DFT results

At the r²SCAN+rVV10 level, SrCs$_2$ICl$_3$ (P4/nmm) shows a net magnetic moment μ of 0.00 μ_B/atom.